Relaxed structures from a DFT study of Be on Ga's site at the As core of the Frank partial of vacancy type in GaAs (F-43m)

They can include metastable forms and reference structures, such as a clean host or a free molecule. Learned potentials proposed many of the starting structures, and made any amorphous part.

The defect in the dipole's cell (As308BeGa307, net moment 0.7 μB), relaxed in r2SCAN:
616
Lattice="21.3215 -21.2769 -1.8854 20.0624 21.2769 1.9412 0 0 16.0337" pbc="T T T"
Ga 26.302 -11.052 0.028
As 26.296 -8.59 0.033
Ga 28.544 -7.626 0.005
As 33.067 -7.482 0.032
Ga 7.864 -6.634 0.044
As 28.513 -5.215 0.023
Ga 24.011 -4.546 0.042
As 7.915 -4.165 0.032
Ga 30.557 -3.891 0.034
Ga 10.278 -3.608 -0.032
Ga 3.354 -2.949 0.031
As 24.106 -2.111 0.039
Ga 29.544 -1.702 0.039
Ga 26.369 -1.223 0.022
As 3.499 -0.465 0.044
As 37.71 -0.355 0.049
As 19.106 -18.342 0.091
Ga 21.494 -17.578 0.094
As 21.588 -15.116 0.073
Ga 23.95 -14.343 0.06
Ga 16.948 -14.101 0.078
As 23.976 -11.878 0.051
As 17.002 -11.635 0.071
Ga 19.35 -10.949 0.066
Ga 12.43 -10.399 0.078
As 19.38 -8.498 0.064
As 12.446 -7.944 0.09
Ga 21.704 -7.756 0.053
Ga 14.815 -7.387 0.06
Ga 35.264 -6.273 0.051
As 21.71 -5.31 0.054
As 14.848 -4.955 0.062
Ga 17.193 -4.324 0.067
As 35.279 -3.741 0.05
Ga 37.637 -2.853 0.055
As 17.248 -1.905 0.089
Ga 19.563 -1.169 0.068
Ga 12.709 -0.593 0.087
Ga 14.957 2.123 0.213
As 12.599 1.741 0.835
Be 9.49 7.586 1.798
As 7.496 6.24 1.941
As 14.078 7.669 1.919
As 9.564 9.881 1.879
As 16.303 11.029 1.949
Ga 11.632 11.283 1.912
Ga 27.499 -14.306 1.992
As 27.49 -11.797 2.038
Ga 29.718 -10.653 1.969
As 29.767 -8.181 2.025
Ga 25.155 -7.774 2.038
Ga 31.888 -6.802 2.034
As 25.151 -5.321 2.043
Ga 27.41 -4.396 2.025
As 31.891 -4.279 2.039
As 4.507 -3.83 2.032
Ga 6.896 -3.155 2.033
Ga 34.057 -2.936 2.046
As 27.729 -1.964 2.031
Ga 22.999 -1.247 2.047
As 7.176 -0.643 2.021
As 34.068 -0.306 2.041
Ga 4.819 0.334 2.02
Ga 31.877 0.992 2.03
As 22.99 1.18 2.045
Ga 25.297 1.955 2.031
As 4.982 2.832 2.01
As 32.156 3.477 2.022
Ga 7.38 3.687 2.012
Ga 34.541 4.033 2.024
As 25.301 4.362 2.022
As 18.535 4.528 2.044
Ga 27.647 4.929 2.019
Ga 20.822 5.307 2.026
As 34.652 6.52 2.013
As 27.724 7.363 2.005
As 20.841 7.746 1.993
Ga 30.103 7.868 2.008
Ga 23.156 8.483 1.996
Ga 16.322 8.587 1.961
As 30.124 10.325 1.999
As 23.186 10.927 1.982
Ga 25.525 11.609 1.988
Ga 18.607 11.868 1.964
As 25.562 14.056 1.978
As 18.635 14.324 1.955
Ga 20.975 15.108 1.966
As 21.045 17.568 1.959
As 22.682 -18.404 2.102
Ga 17.938 -17.49 2.094
As 25.139 -15.145 2.062
As 18.064 -15.011 2.081
Ga 20.428 -14.279 2.078
As 20.482 -11.814 2.069
As 13.547 -11.333 2.072
Ga 22.821 -11.05 2.055
Ga 15.901 -10.715 2.075
As 22.844 -8.59 2.054
As 15.923 -8.264 2.075
As 8.959 -7.562 2.055
Ga 18.271 -7.621 2.068
Ga 11.309 -6.957 2.064
As 18.295 -5.183 2.072
As 11.325 -4.473 2.069
Ga 20.61 -4.453 2.06
Ga 13.734 -4.107 2.068
As 20.692 -2.016 2.062
As 13.707 -1.713 2.074
Ga 16.084 -1.069 2.08
Ga 38.952 0.456 2.051
As 16.255 1.323 2.092
Ga 18.521 2.098 2.062
Ga 13.97 5.277 2.132
As 11.543 4.797 2.543
As 12.736 1.519 3.367
As 10.76 6.969 3.529
Ga 12.844 8.265 3.892
As 12.885 10.706 3.917
Ga 15.119 11.769 3.95
As 15.145 14.248 3.943
As 17.502 17.599 3.949
As 19.969 20.879 3.949
Ga 26.287 -11.05 4.034
As 26.286 -8.588 4.045
As 12.448 -7.933 4.045
Ga 28.521 -7.598 4.019
As 33.075 -7.472 4.041
As 28.502 -5.196 4.036
Ga 24.015 -4.548 4.049
Ga 30.556 -3.89 4.039
As 35.28 -3.736 4.049
Ga 3.355 -2.952 4.027
Ga 29.542 -1.702 4.019
Ga 26.371 -1.229 4.046
As 3.504 -0.469 3.998
Ga 1.165 0.401 3.995
As 30.536 0.495 4.039
Ga 35.361 0.517 4.037
As 26.401 1.151 4.044
Ga 21.86 2.021 4.049
Ga 15.031 2.122 4.022
As 8.55 2.63 4.034
As 35.617 3.049 4.033
Ga 3.753 3.657 3.99
As 28.736 4.118 4.043
As 21.913 4.455 4.037
Ga 31.124 4.481 4.038
Ga 24.22 5.195 4.042
Ga 17.425 5.352 4.045
As 31.21 6.94 4.018
Ga 33.575 7.483 4.02
As 24.27 7.625 4.001
As 17.43 7.784 3.985
Ga 26.61 8.279 3.987
Ga 19.727 8.589 3.997
As 26.641 10.713 3.986
As 19.745 11.037 3.975
Ga 29.016 11.255 4
Ga 22.072 11.8 3.983
As 22.119 14.257 3.973
Ga 24.473 14.975 3.983
Ga 17.463 15.13 3.956
Ga 19.871 18.402 3.958
As 19.108 -18.342 4.102
Ga 21.497 -17.582 4.106
As 21.589 -15.119 4.083
Ga 23.951 -14.345 4.067
Ga 16.946 -14.106 4.083
As 23.968 -11.879 4.062
As 17.002 -11.64 4.076
Ga 19.35 -10.951 4.073
Ga 12.437 -10.388 4.06
As 19.382 -8.5 4.07
Ga 21.706 -7.758 4.059
Ga 14.814 -7.367 4.085
Ga 7.858 -6.629 4.059
Ga 35.272 -6.265 4.056
As 21.713 -5.312 4.062
As 14.839 -4.929 4.094
Ga 17.19 -4.32 4.077
As 7.901 -4.156 4.062
Ga 37.638 -2.849 4.063
As 24.107 -2.114 4.053
As 17.247 -1.901 4.067
Ga 19.562 -1.163 4.056
Ga 12.705 -0.765 4.129
As 37.71 -0.352 4.054
Ga 8.246 0.131 4.144
As 19.561 1.267 4.092
As 15.163 4.515 4.085
Ga 10.269 -3.632 4.175
Ga 11.018 3.12 4.236
As 10.352 -1.212 4.813
Ga 28.616 1.827 4.799
Ga 9.591 7.308 5.723
As 9.597 9.869 5.827
Ga 29.721 -10.677 5.948
As 7.359 6.15 5.892
As 13.97 7.529 5.925
Ga 11.677 11.298 5.917
Ga 27.505 -14.317 6.037
As 27.492 -11.809 6.034
As 29.774 -8.195 6.003
Ga 25.152 -7.769 6.049
Ga 31.889 -6.793 6.036
Ga 27.41 -4.389 6.043
As 31.889 -4.27 6.046
As 4.469 -3.845 6.041
As 27.749 -1.96 6.044
As 34.128 -0.335 6.05
Ga 4.666 0.345 6.029
Ga 31.936 0.872 6.04
Ga 25.224 1.914 6.038
As 4.954 2.825 5.997
As 32.153 3.414 6.03
Ga 7.379 3.612 6.01
Ga 34.527 4.023 6.035
As 25.342 4.343 6.028
Ga 27.672 5.063 6.024
Ga 20.805 5.296 6.042
As 34.65 6.512 6.027
As 27.709 7.461 6.012
As 20.853 7.738 5.998
Ga 30.106 7.887 6.016
Ga 16.23 8.515 5.975
Ga 23.165 8.485 6.003
As 30.132 10.34 6.008
As 23.187 10.926 5.989
As 16.276 10.979 5.959
Ga 25.531 11.59 5.996
Ga 18.585 11.844 5.974
As 25.562 14.043 5.99
As 18.625 14.307 5.963
Ga 20.967 15.099 5.972
As 21.043 17.562 5.962
As 22.693 -18.404 6.114
Ga 17.936 -17.489 6.102
As 25.143 -15.148 6.074
As 18.062 -15.009 6.09
Ga 20.425 -14.278 6.085
As 20.48 -11.813 6.078
As 13.537 -11.312 6.078
Ga 22.817 -11.047 6.065
Ga 15.9 -10.728 6.08
As 22.842 -8.588 6.064
As 15.925 -8.282 6.077
As 8.972 -7.568 6.061
Ga 18.27 -7.626 6.076
Ga 11.358 -7.086 6.077
As 25.152 -5.317 6.054
As 18.292 -5.19 6.078
As 11.41 -4.658 6.082
Ga 20.606 -4.459 6.066
Ga 13.745 -4.002 6.099
Ga 6.837 -3.158 6.063
Ga 34.073 -2.949 6.054
As 20.664 -2.025 6.068
As 13.854 -1.557 6.136
Ga 22.977 -1.258 6.055
Ga 16.204 -1.025 6.087
As 6.925 -0.629 6.081
Ga 38.961 0.454 6.059
As 22.945 1.169 6.051
As 16.052 1.378 6.131
Ga 18.385 2.114 6.079
As 18.504 4.54 6.07
Ga 13.89 5.079 6.073
As 12.095 3.445 6.378
As 10.382 -1.181 7.341
Ga 28.616 1.83 7.273
As 10.693 6.868 7.827
Ga 12.82 8.195 7.933
As 12.871 10.663 7.932
Ga 26.294 -11.047 8.044
As 26.293 -8.588 8.05
Ga 28.54 -7.622 8.021
As 33.071 -7.456 8.049
As 28.512 -5.212 8.039
As 7.915 -4.165 8.048
Ga 10.278 -3.61 7.984
Ga 3.354 -2.952 8.047
Ga 26.371 -1.225 8.039
Ga 8.333 0.216 7.963
Ga 1.161 0.401 8.035
As 30.534 0.497 8.04
As 26.402 1.155 8.033
As 8.582 2.826 8.043
As 35.617 3.046 8.04
Ga 3.773 3.654 8.002
As 28.735 4.125 8.012
As 21.92 4.453 8.04
Ga 31.125 4.483 8.019
Ga 24.225 5.194 8.015
As 31.211 6.942 8.018
Ga 33.572 7.498 8.025
As 24.267 7.624 8.013
As 17.437 7.783 7.978
Ga 26.608 8.276 8.033
Ga 19.733 8.586 7.99
As 26.637 10.71 8.012
As 19.745 11.034 7.98
Ga 29.01 11.253 8.01
Ga 15.106 11.756 7.956
Ga 22.07 11.796 7.989
As 15.14 14.244 7.951
As 22.11 14.25 7.98
Ga 24.459 14.963 7.987
Ga 17.461 15.129 7.963
As 17.504 17.601 7.956
Ga 19.878 18.405 7.965
As 19.995 20.882 7.956
As 19.106 -18.341 8.108
Ga 21.495 -17.579 8.11
As 21.586 -15.116 8.09
Ga 23.946 -14.34 8.076
Ga 16.949 -14.101 8.095
As 23.972 -11.877 8.067
As 17.003 -11.635 8.088
Ga 19.351 -10.95 8.082
Ga 12.431 -10.399 8.095
As 19.381 -8.499 8.08
As 12.446 -7.944 8.106
Ga 21.705 -7.757 8.07
Ga 14.815 -7.385 8.075
Ga 7.864 -6.634 8.06
Ga 35.274 -6.262 8.068
As 21.711 -5.31 8.071
As 14.847 -4.953 8.076
Ga 24.012 -4.547 8.058
Ga 17.193 -4.323 8.084
Ga 30.557 -3.89 8.051
As 35.281 -3.735 8.067
Ga 37.64 -2.85 8.072
As 24.107 -2.112 8.056
As 17.247 -1.903 8.105
Ga 29.543 -1.702 8.057
Ga 19.562 -1.168 8.084
Ga 12.703 -0.588 8.11
As 3.497 -0.468 8.058
As 37.711 -0.353 8.066
Ga 35.362 0.515 8.062
As 19.567 1.262 8.053
Ga 21.864 2.019 8.055
As 15.107 4.527 8.119
Ga 17.382 5.354 8.08
Ga 14.953 2.123 8.233
Ga 10.719 4.365 8.156
As 12.598 1.742 8.89
Ga 9.473 7.565 9.804
As 14.086 7.661 9.941
As 9.532 10.026 9.891
Ga 11.684 11.325 9.928
Ga 29.69 -10.629 10.034
As 29.76 -8.164 10.048
Ga 27.411 -4.398 10.046
As 4.505 -3.831 10.049
As 27.73 -1.965 10.049
As 7.173 -0.648 10.04
Ga 4.813 0.322 10.038
Ga 31.877 0.993 10.048
Ga 25.298 1.954 10.048
As 4.97 2.821 10.028
As 32.156 3.477 10.039
Ga 7.378 3.61 10.036
Ga 34.541 4.033 10.041
As 25.301 4.362 10.039
Ga 27.646 4.929 10.036
Ga 20.822 5.307 10.043
As 7.359 6.184 9.955
As 34.653 6.52 10.03
As 27.724 7.363 10.021
As 20.838 7.746 10.01
Ga 30.103 7.868 10.024
Ga 23.154 8.483 10.013
Ga 16.332 8.586 9.979
As 30.124 10.326 10.016
As 23.185 10.927 9.999
As 16.304 11.028 9.966
Ga 25.525 11.609 10.005
Ga 18.609 11.868 9.981
As 25.562 14.056 9.994
As 18.635 14.324 9.972
Ga 20.975 15.107 9.983
As 21.044 17.567 9.975
As 22.681 -18.405 10.12
Ga 17.939 -17.49 10.112
As 25.121 -15.147 10.085
As 18.066 -15.011 10.099
Ga 20.43 -14.279 10.097
Ga 27.465 -14.293 10.058
As 20.482 -11.815 10.086
As 27.476 -11.79 10.058
As 13.547 -11.333 10.088
Ga 22.821 -11.05 10.076
Ga 15.901 -10.715 10.091
As 22.844 -8.59 10.072
As 15.923 -8.264 10.09
Ga 25.155 -7.774 10.059
As 8.958 -7.562 10.072
Ga 18.272 -7.621 10.085
Ga 11.309 -6.958 10.081
Ga 31.891 -6.795 10.058
As 25.152 -5.322 10.061
As 18.296 -5.183 10.088
As 11.324 -4.474 10.086
Ga 20.611 -4.453 10.076
As 31.889 -4.275 10.057
Ga 13.734 -4.109 10.083
Ga 6.894 -3.16 10.051
Ga 34.058 -2.934 10.065
As 20.692 -2.016 10.078
As 13.708 -1.715 10.091
Ga 23 -1.247 10.064
Ga 16.085 -1.07 10.098
As 34.068 -0.305 10.058
Ga 38.952 0.456 10.069
As 22.991 1.18 10.06
As 16.255 1.323 10.11
Ga 18.523 2.099 10.079
As 18.534 4.528 10.062
Ga 13.987 5.266 10.146
As 11.563 4.755 10.557
As 12.745 1.505 11.412
As 10.843 6.885 11.694
Ga 12.891 8.277 11.926
As 12.89 10.714 11.943
Ga 3.354 -2.955 12.046
Ga 29.543 -1.702 12.039
As 3.503 -0.472 12.018
Ga 1.163 0.399 12.013
Ga 15.041 2.12 12.046
As 35.617 3.049 12.049
Ga 3.752 3.653 12.015
As 31.211 6.94 12.034
Ga 33.576 7.483 12.037
As 24.269 7.625 12.017
As 17.428 7.784 12.009
Ga 26.61 8.28 12.004
Ga 19.726 8.589 12.016
As 26.641 10.714 12.003
As 19.745 11.037 11.993
Ga 29.015 11.255 12.017
Ga 15.128 11.772 11.97
Ga 22.072 11.8 12
As 15.147 14.251 11.961
As 22.118 14.256 11.99
Ga 24.472 14.973 12
Ga 17.465 15.131 11.974
As 17.503 17.6 11.966
Ga 19.872 18.402 11.975
As 19.969 20.879 11.966
As 19.108 -18.342 12.12
Ga 21.497 -17.582 12.126
As 21.589 -15.119 12.105
Ga 23.952 -14.345 12.102
Ga 16.946 -14.106 12.1
As 23.968 -11.879 12.083
As 17.002 -11.64 12.093
Ga 19.35 -10.951 12.091
Ga 26.287 -11.049 12.072
Ga 12.437 -10.388 12.077
As 26.287 -8.587 12.066
As 19.382 -8.5 12.087
As 12.448 -7.933 12.062
Ga 21.706 -7.758 12.078
Ga 28.522 -7.599 12.053
As 33.075 -7.47 12.062
Ga 14.815 -7.368 12.101
Ga 7.857 -6.63 12.076
Ga 35.273 -6.264 12.075
As 21.713 -5.312 12.079
As 28.502 -5.196 12.058
As 14.84 -4.932 12.109
Ga 24.015 -4.548 12.067
Ga 17.191 -4.322 12.094
As 7.9 -4.158 12.081
Ga 30.556 -3.89 12.061
As 35.281 -3.736 12.067
Ga 37.638 -2.849 12.08
As 24.107 -2.113 12.07
As 17.249 -1.902 12.083
Ga 19.564 -1.163 12.072
Ga 26.371 -1.229 12.063
As 37.71 -0.352 12.071
As 30.536 0.495 12.056
Ga 35.361 0.517 12.055
As 26.401 1.151 12.061
As 19.564 1.267 12.107
Ga 21.862 2.021 12.065
As 8.553 2.617 12.067
As 28.736 4.118 12.059
As 15.164 4.515 12.11
As 21.913 4.455 12.054
Ga 31.124 4.481 12.055
Ga 24.22 5.195 12.059
Ga 17.427 5.352 12.065
Ga 10.269 -3.637 12.193
Ga 12.707 -0.784 12.15
Ga 8.245 0.118 12.165
Ga 11.025 3.1 12.275
As 10.352 -1.219 12.832
Ga 28.616 1.828 12.816
Ga 9.569 7.32 13.845
As 7.349 6.15 13.924
As 9.597 9.876 13.853
Ga 11.679 11.301 13.948
Ga 29.747 -10.702 14.018
As 29.783 -8.212 14.028
Ga 4.667 0.345 14.048
As 4.953 2.825 14.019
As 32.153 3.414 14.047
Ga 7.378 3.61 14.041
As 25.342 4.344 14.045
Ga 27.672 5.064 14.041
As 34.65 6.512 14.043
As 13.972 7.538 13.973
As 27.709 7.461 14.028
As 20.854 7.738 14.016
Ga 30.106 7.887 14.032
Ga 16.232 8.518 14.004
Ga 23.166 8.485 14.019
As 30.132 10.34 14.024
As 23.187 10.926 14.006
As 16.277 10.982 13.982
Ga 25.531 11.59 14.013
Ga 18.586 11.845 13.993
As 25.561 14.043 14.007
As 18.625 14.308 13.981
Ga 20.967 15.099 13.99
As 21.043 17.561 13.98
As 22.694 -18.404 14.132
Ga 17.936 -17.489 14.12
As 25.159 -15.146 14.1
As 18.061 -15.009 14.108
Ga 20.424 -14.278 14.105
Ga 27.537 -14.325 14.109
As 20.48 -11.813 14.096
As 27.502 -11.814 14.056
As 13.537 -11.312 14.095
Ga 22.818 -11.047 14.087
Ga 15.899 -10.728 14.097
As 22.842 -8.587 14.083
As 15.925 -8.283 14.094
Ga 25.152 -7.769 14.07
As 8.972 -7.569 14.078
Ga 18.27 -7.627 14.093
Ga 11.358 -7.087 14.094
Ga 31.887 -6.799 14.062
As 25.151 -5.317 14.072
As 18.292 -5.191 14.095
As 11.411 -4.66 14.101
Ga 20.606 -4.459 14.083
Ga 27.409 -4.388 14.063
As 31.891 -4.274 14.065
Ga 13.747 -4.01 14.116
As 4.47 -3.844 14.059
Ga 6.837 -3.158 14.083
Ga 34.072 -2.951 14.073
As 20.664 -2.025 14.085
As 27.748 -1.959 14.063
Ga 22.977 -1.258 14.072
Ga 16.206 -1.028 14.103
As 6.927 -0.628 14.105
As 34.128 -0.336 14.067
Ga 38.96 0.454 14.077
Ga 31.936 0.872 14.057
As 22.945 1.169 14.067
As 16.06 1.375 14.15
Ga 25.224 1.914 14.055
Ga 18.391 2.114 14.096
Ga 34.527 4.023 14.052
As 18.505 4.54 14.089
Ga 13.891 5.088 14.097
Ga 20.805 5.296 14.059
As 13.859 -1.568 14.154
As 12.062 3.501 14.425
Ga 28.616 1.83 15.29
As 10.383 -1.18 15.359
Ga 8.337 0.236 15.982
Ga 3.773 3.658 16.028
As 28.735 4.125 16.029
Ga 31.125 4.483 16.036
Ga 24.225 5.194 16.032
As 31.21 6.942 16.035
As 10.583 6.963 15.984
Ga 33.572 7.498 16.041
As 24.268 7.624 16.03
As 17.441 7.784 16
Ga 12.763 8.181 15.963
Ga 26.608 8.276 16.049
Ga 19.735 8.587 16.009
As 12.866 10.657 15.958
As 26.637 10.71 16.029
As 19.746 11.034 15.998
Ga 29.01 11.252 16.027
Ga 15.096 11.754 15.976
Ga 22.071 11.796 16.007
As 15.139 14.241 15.969
As 22.11 14.25 15.997
Ga 24.459 14.964 16.005
Ga 17.459 15.128 15.981
As 17.503 17.6 15.973
Ga 19.878 18.405 15.982
As 19.994 20.882 15.974
Ga 1.162 0.402 16.053
As 30.534 0.497 16.056
Ga 35.362 0.515 16.079
As 26.402 1.156 16.05
As 19.568 1.262 16.071
Ga 21.865 2.019 16.073
As 8.586 2.849 16.071
As 35.617 3.046 16.056
As 15.103 4.529 16.143
As 21.921 4.453 16.057
Ga 17.379 5.354 16.098
Ga 10.688 4.474 16.186
